First-principles data

r2SCAN gives Ca2Rh4ZnGe3 (P-4m2) an ε$_2$^inter(0.5 eV) of 81, an ε$_2$^inter(0.75 eV) of 50, an ε$_2$^inter(1 eV) of 34, an ε$_2$^inter(1.25 eV) of 30, an ε$_2$^inter(1.5 eV) of 25 and an ε$_2$^inter(2 eV) of 17.

r2SCAN predicts that Ca$_4$CuAg$_3$ (Pmm2, no. 25) has an ε$_2$^inter(0.5 eV) of 37, an ε$_2$^inter(0.75 eV) of 44, an ε$_2$^inter(1 eV) of 24, an ε$_2$^inter(1.25 eV) of 16, an ε$_2$^inter(1.5 eV) of 13 and an ε$_2$^inter(2 eV) of 9.6.

r2SCAN predicts that Cu$_2$Zn$_3$Al (Fddd, no. 70) has an ε$_2$^inter(3 eV) of 8.5 and an ε$_2$^inter(5 eV) of 6.4.

r2SCAN predicts that ScNi$_2$In (P6$_3$/mmc, no. 194) has an ε$_2$^inter(0.5 eV) of 72, an ε$_2$^inter(0.75 eV) of 28, an ε$_2$^inter(1 eV) of 29, an ε$_2$^inter(1.25 eV) of 25, an ε$_2$^inter(1.5 eV) of 17 and an ε$_2$^inter(2 eV) of 10.

r2SCAN predicts that Ba$_2$AuGa$_7$ (P4mm, no. 99) has an ε$_2$^inter(0.5 eV) of 79, an ε$_2$^inter(0.75 eV) of 39, an ε$_2$^inter(1 eV) of 29, an ε$_2$^inter(1.25 eV) of 20, an ε$_2$^inter(1.5 eV) of 23 and an ε$_2$^inter(2 eV) of 21.

r2SCAN+rVV10 gives Sr$_3$CaRh (C222$_1$, no. 20) an ε$_2$^inter(0.5 eV) of 54, an ε$_2$^inter(0.75 eV) of 42, an ε$_2$^inter(1 eV) of 25, an ε$_2$^inter(1.25 eV) of 17, an ε$_2$^inter(1.5 eV) of 12 and an ε$_2$^inter(2 eV) of 7.2.

r2SCAN predicts that La4NiIn12 (Im-3m) has an ε$_2$^inter(3 eV) of 8.8 and an ε$_2$^inter(5 eV) of 8.2.

r2SCAN predicts that Ca5YAu6 (Immm) has an ε$_2$^inter(3 eV) of 6.4 and an ε$_2$^inter(5 eV) of 5.9.

r2SCAN predicts that Y$_4$Mg$_3$Ir (P4/mmm, no. 123) has an ε$_2$^inter(3 eV) of 10 and an ε$_2$^inter(5 eV) of 6.5.

r2SCAN gives LiZr$_3$In$_4$ (P4/mmm, no. 123) an ε$_2$^inter(3 eV) of 18 and an ε$_2$^inter(5 eV) of 8.6.

r2SCAN predicts that YNiSn$_2$ (Immm, no. 71) has an ε$_2$^inter(3 eV) of 15 and an ε$_2$^inter(5 eV) of 10.

r2SCAN predicts that Sc$_{11}$Ir$_4$ (Fm$\bar{3}$m, no. 225) has an ε$_2$^inter(0.5 eV) of 33, an ε$_2$^inter(0.75 eV) of 38, an ε$_2$^inter(1 eV) of 18, an ε$_2$^inter(1.25 eV) of 16, an ε$_2$^inter(1.5 eV) of 16 and an ε$_2$^inter(2 eV) of 17.

r2SCAN gives SrPtGe$_2$Si (I4mm, no. 107) an ε$_2$^inter(3 eV) of 19 and an ε$_2$^inter(5 eV) of 8.1.

r2SCAN+rVV10 predicts that Y$_8$PTe$_3$Se$_3$ (R$\bar{3}$m, no. 166) has an ε$_2$^inter(3 eV) of 4.2 and an ε$_2$^inter(5 eV) of 6.2.

r2SCAN predicts that CaCoBN (P4/nmm) has an ε$_2$^inter(3 eV) of 8.3 and an ε$_2$^inter(5 eV) of 4.0.

r2SCAN predicts that Ti$_3$NbIn$_2$ (P4/mmm, no. 123) has an ε$_2$^inter(3 eV) of 16 and an ε$_2$^inter(5 eV) of 11.

r2SCAN predicts that Ba$_2$Ag$_2$Al (C2/c, no. 15) has an ε$_2$^inter(3 eV) of 5.8 and an ε$_2$^inter(5 eV) of 3.8.

r2SCAN predicts that Zr6CN5 (C2/m) has an ε$_2$^inter(3 eV) of 1.3 and an ε$_2$^inter(5 eV) of 6.8.

r2SCAN gives ScIr$_2$Al (Fm$\bar{3}$m, no. 225) an ε$_2$^inter(0.5 eV) of 33, an ε$_2$^inter(0.75 eV) of 38, an ε$_2$^inter(1 eV) of 42, an ε$_2$^inter(1.25 eV) of 40, an ε$_2$^inter(1.5 eV) of 36 and an ε$_2$^inter(2 eV) of 30.

r2SCAN predicts that V$_5$Re$_4$ (I4/mmm, no. 139) has an ε$_2$^inter(3 eV) of 28 and an ε$_2$^inter(5 eV) of 16.

r2SCAN predicts that YCu$_4$ZnGa$_2$ (R$\bar{3}$m, no. 166) has an ε$_2$^inter(0.5 eV) of 64, an ε$_2$^inter(0.75 eV) of 67, an ε$_2$^inter(1 eV) of 42, an ε$_2$^inter(1.25 eV) of 32, an ε$_2$^inter(1.5 eV) of 23 and an ε$_2$^inter(2 eV) of 8.7.

r2SCAN gives MgIr$_3$Ga$_2$ (P4/mmm, no. 123) an ε$_2$^inter(3 eV) of 12 and an ε$_2$^inter(5 eV) of 6.7.

r2SCAN gives YAuZn (P$\bar{6}$2m, no. 189) an ε$_2$^inter(0.5 eV) of 71, an ε$_2$^inter(0.75 eV) of 45, an ε$_2$^inter(1 eV) of 34, an ε$_2$^inter(1.25 eV) of 21, an ε$_2$^inter(1.5 eV) of 16 and an ε$_2$^inter(2 eV) of 18.

r2SCAN predicts that MnCo$_3$C (Pm$\bar{3}$m, no. 221) has an ε$_2$^inter(3 eV) of 15 and an ε$_2$^inter(5 eV) of 7.2.